Computed values

Compound  Space group  Functional  Result
Au4InSnBi2  Imma  DFT (r2SCAN)  plasma frequency 7.27 eV; rms Fermi velocity 10.5 ×10⁵ m/s; resistivity times mean free path 10.4 ×10⁻¹⁶ Ω m²; lowest plasma frequency 7.01 eV; highest plasma frequency 7.51 eV; resistivity times mean free path along best axis 9.72 ×10⁻¹⁶ Ω m²
Y3NiSi3  C2/m  DFT (r2SCAN)  plasma frequency 2.20 eV; rms Fermi velocity 2.45 ×10⁵ m/s; resistivity times mean free path 27.4 ×10⁻¹⁶ Ω m²; lowest plasma frequency 1.98 eV; highest plasma frequency 2.53 eV; resistivity times mean free path along best axis 20.7 ×10⁻¹⁶ Ω m²
AuCu3-type UTl3  -  DFT (r2SCAN)  plasma frequency 4.61 eV; rms Fermi velocity 6.12 ×10⁵ m/s; resistivity times mean free path 15.7 ×10⁻¹⁶ Ω m²
Ra3In2Bi4  C2/m  r2SCAN+rVV10  plasma frequency 1.14 eV; rms Fermi velocity 3.91 ×10⁵ m/s; resistivity times mean free path 158 ×10⁻¹⁶ Ω m²; lowest plasma frequency 0.76 eV; highest plasma frequency 1.40 eV; resistivity times mean free path along best axis 106 ×10⁻¹⁶ Ω m²
Ba2Bi  Pnma  r2SCAN+rVV10  plasma frequency 0.46 eV; rms Fermi velocity 2.19 ×10⁵ m/s; resistivity times mean free path 553 ×10⁻¹⁶ Ω m²; lowest plasma frequency 0.41 eV; highest plasma frequency 0.50 eV; resistivity times mean free path along best axis 476 ×10⁻¹⁶ Ω m²
MnFe2  C2/m  DFT (r2SCAN)  plasma frequency 2.67 eV; rms Fermi velocity 2.42 ×10⁵ m/s; resistivity times mean free path 19.1 ×10⁻¹⁶ Ω m²; lowest plasma frequency 1.52 eV; highest plasma frequency 3.36 eV; resistivity times mean free path along best axis 12.4 ×10⁻¹⁶ Ω m²
Y2Pt2Zn  Immm  DFT (r2SCAN)  plasma frequency 4.24 eV; rms Fermi velocity 5.16 ×10⁵ m/s; resistivity times mean free path 15.2 ×10⁻¹⁶ Ω m²; lowest plasma frequency 2.62 eV; highest plasma frequency 5.83 eV; resistivity times mean free path along best axis 8.95 ×10⁻¹⁶ Ω m²
ZrTi2In  P4/mmm  DFT (r2SCAN)  plasma frequency 2.36 eV; rms Fermi velocity 2.38 ×10⁵ m/s; resistivity times mean free path 24.5 ×10⁻¹⁶ Ω m²; lowest plasma frequency 2.04 eV; highest plasma frequency 2.50 eV; resistivity times mean free path along best axis 22.0 ×10⁻¹⁶ Ω m²
LiPa2Pt3  C2/m  DFT (r2SCAN)  plasma frequency 3.31 eV; rms Fermi velocity 3.04 ×10⁵ m/s; resistivity times mean free path 14.9 ×10⁻¹⁶ Ω m²; lowest plasma frequency 2.60 eV; highest plasma frequency 3.63 eV; resistivity times mean free path along best axis 12.7 ×10⁻¹⁶ Ω m²
Co6Ge2B  Amm2  DFT (r2SCAN)  plasma frequency 2.15 eV; rms Fermi velocity 1.81 ×10⁵ m/s; resistivity times mean free path 21.3 ×10⁻¹⁶ Ω m²; lowest plasma frequency 0.99 eV; highest plasma frequency 3.39 eV; resistivity times mean free path along best axis 8.89 ×10⁻¹⁶ Ω m²
Y4NiRh3  Pmmm  DFT (r2SCAN)  plasma frequency 4.62 eV; rms Fermi velocity 5.53 ×10⁵ m/s; resistivity times mean free path 14.0 ×10⁻¹⁶ Ω m²; lowest plasma frequency 3.77 eV; highest plasma frequency 5.15 eV; resistivity times mean free path along best axis 11.6 ×10⁻¹⁶ Ω m²
Y2RhPtSi4  Amm2  DFT (r2SCAN)  plasma frequency 4.94 eV; rms Fermi velocity 7.02 ×10⁵ m/s; resistivity times mean free path 14.8 ×10⁻¹⁶ Ω m²; lowest plasma frequency 3.00 eV; highest plasma frequency 5.74 eV; resistivity times mean free path along best axis 11.2 ×10⁻¹⁶ Ω m²
LaRhBi  Pnma  DFT (r2SCAN)  plasma frequency 2.91 eV; rms Fermi velocity 2.94 ×10⁵ m/s; resistivity times mean free path 18.5 ×10⁻¹⁶ Ω m²; lowest plasma frequency 2.70 eV; highest plasma frequency 3.10 eV; resistivity times mean free path along best axis 15.8 ×10⁻¹⁶ Ω m²
HfTaCu2Ge4  P4mm  DFT (r2SCAN)  plasma frequency 3.49 eV; rms Fermi velocity 6.74 ×10⁵ m/s; resistivity times mean free path 28.3 ×10⁻¹⁶ Ω m²; lowest plasma frequency 1.88 eV; highest plasma frequency 4.06 eV; resistivity times mean free path along best axis 21.3 ×10⁻¹⁶ Ω m²
Sc2TaAl9  P4/mmm  DFT (r2SCAN)  plasma frequency 5.43 eV; rms Fermi velocity 7.16 ×10⁵ m/s; resistivity times mean free path 13.2 ×10⁻¹⁶ Ω m²; lowest plasma frequency 5.42 eV; highest plasma frequency 5.47 eV; resistivity times mean free path along best axis 12.8 ×10⁻¹⁶ Ω m²
NiAg2Zn5  I4/mmm  DFT (r2SCAN)  plasma frequency 7.45 eV; rms Fermi velocity 9.96 ×10⁵ m/s; resistivity times mean free path 9.23 ×10⁻¹⁶ Ω m²; lowest plasma frequency 6.67 eV; highest plasma frequency 7.80 eV; resistivity times mean free path along best axis 8.52 ×10⁻¹⁶ Ω m²
Hf4Ir3Cu  I4/mmm  DFT (r2SCAN)  plasma frequency 3.91 eV; rms Fermi velocity 4.36 ×10⁵ m/s; resistivity times mean free path 14.9 ×10⁻¹⁶ Ω m²; lowest plasma frequency 3.72 eV; highest plasma frequency 4.00 eV; resistivity times mean free path along best axis 14.1 ×10⁻¹⁶ Ω m²
Rh3Zn  Cmmm  DFT (r2SCAN)  plasma frequency 6.95 eV; rms Fermi velocity 5.50 ×10⁵ m/s; resistivity times mean free path 5.99 ×10⁻¹⁶ Ω m²; lowest plasma frequency 6.13 eV; highest plasma frequency 8.13 eV; resistivity times mean free path along best axis 4.63 ×10⁻¹⁶ Ω m²
Ba6Pt3Bi  P2_1/m  DFT (r2SCAN)  plasma frequency 1.40 eV; rms Fermi velocity 2.47 ×10⁵ m/s; resistivity times mean free path 66.1 ×10⁻¹⁶ Ω m²; lowest plasma frequency 1.14 eV; highest plasma frequency 1.70 eV; resistivity times mean free path along best axis 45.8 ×10⁻¹⁶ Ω m²
Sc4TiAl3  P4/mmm  DFT (r2SCAN)  plasma frequency 2.82 eV; rms Fermi velocity 3.68 ×10⁵ m/s; resistivity times mean free path 24.2 ×10⁻¹⁶ Ω m²; spin polarisation of current -13 %
LaCu4Al  Cmmm  DFT (r2SCAN)  plasma frequency 4.78 eV; rms Fermi velocity 5.43 ×10⁵ m/s; resistivity times mean free path 12.5 ×10⁻¹⁶ Ω m²; lowest plasma frequency 4.06 eV; highest plasma frequency 5.31 eV; resistivity times mean free path along best axis 10.7 ×10⁻¹⁶ Ω m²
Rh3Pt4  Immm  DFT (r2SCAN)  plasma frequency 7.16 eV; rms Fermi velocity 4.30 ×10⁵ m/s; resistivity times mean free path 4.81 ×10⁻¹⁶ Ω m²; lowest plasma frequency 6.87 eV; highest plasma frequency 7.66 eV; resistivity times mean free path along best axis 4.07 ×10⁻¹⁶ Ω m²
Ba2Pt4CuAs3  P-4m2  DFT (r2SCAN)  plasma frequency 3.95 eV; rms Fermi velocity 5.17 ×10⁵ m/s; resistivity times mean free path 16.9 ×10⁻¹⁶ Ω m²; lowest plasma frequency 3.10 eV; highest plasma frequency 4.31 eV; resistivity times mean free path along best axis 14.0 ×10⁻¹⁶ Ω m²
Ag4SbS4  Cmcm  DFT (r2SCAN)  plasma frequency 2.54 eV; rms Fermi velocity 5.87 ×10⁵ m/s; resistivity times mean free path 44.7 ×10⁻¹⁶ Ω m²; lowest plasma frequency 0.34 eV; highest plasma frequency 4.37 eV; resistivity times mean free path along best axis 15.1 ×10⁻¹⁶ Ω m²
Y6Ir2Ge  Immm  DFT (r2SCAN)  plasma frequency 1.79 eV; rms Fermi velocity 2.56 ×10⁵ m/s; resistivity times mean free path 42.8 ×10⁻¹⁶ Ω m²; lowest plasma frequency 1.66 eV; highest plasma frequency 1.91 eV; resistivity times mean free path along best axis 34.9 ×10⁻¹⁶ Ω m²
BaCu3Zn2  P6/mmm  DFT (r2SCAN)  plasma frequency 5.81 eV; rms Fermi velocity 7.33 ×10⁵ m/s; resistivity times mean free path 11.6 ×10⁻¹⁶ Ω m²; lowest plasma frequency 4.67 eV; highest plasma frequency 7.59 eV; resistivity times mean free path along best axis 7.25 ×10⁻¹⁶ Ω m²
Ba2SrAg2  P4/mbm  DFT (r2SCAN)  plasma frequency 2.19 eV; rms Fermi velocity 3.33 ×10⁵ m/s; resistivity times mean free path 35.9 ×10⁻¹⁶ Ω m²; lowest plasma frequency 2.18 eV; highest plasma frequency 2.19 eV; resistivity times mean free path along best axis 35.3 ×10⁻¹⁶ Ω m²
Sr2LaPd9  P6_3/mmc  DFT (r2SCAN)  plasma frequency 2.61 eV; rms Fermi velocity 3.02 ×10⁵ m/s; resistivity times mean free path 23.4 ×10⁻¹⁶ Ω m²; lowest plasma frequency 2.50 eV; highest plasma frequency 2.67 eV; resistivity times mean free path along best axis 23.1 ×10⁻¹⁶ Ω m²
Sr8RhAu2In  P2/m  DFT (r2SCAN)  plasma frequency 2.00 eV; rms Fermi velocity 3.10 ×10⁵ m/s; resistivity times mean free path 41.6 ×10⁻¹⁶ Ω m²; lowest plasma frequency 1.90 eV; highest plasma frequency 2.06 eV; resistivity times mean free path along best axis 37.6 ×10⁻¹⁶ Ω m²
ScMo  Imma  DFT (r2SCAN)  plasma frequency 4.04 eV; rms Fermi velocity 3.44 ×10⁵ m/s; resistivity times mean free path 11.4 ×10⁻¹⁶ Ω m²; lowest plasma frequency 2.72 eV; highest plasma frequency 4.81 eV; resistivity times mean free path along best axis 8.31 ×10⁻¹⁶ Ω m²
Hf2V2C3  C2/m  DFT (r2SCAN)  plasma frequency 3.32 eV; rms Fermi velocity 3.74 ×10⁵ m/s; resistivity times mean free path 18.5 ×10⁻¹⁶ Ω m²; lowest plasma frequency 2.56 eV; highest plasma frequency 3.64 eV; resistivity times mean free path along best axis 14.5 ×10⁻¹⁶ Ω m²
Sr2RhIrGe2  Ibam  r2SCAN+rVV10  plasma frequency 3.20 eV; rms Fermi velocity 4.53 ×10⁵ m/s; resistivity times mean free path 22.5 ×10⁻¹⁶ Ω m²; lowest plasma frequency 2.80 eV; highest plasma frequency 3.82 eV; resistivity times mean free path along best axis 16.3 ×10⁻¹⁶ Ω m²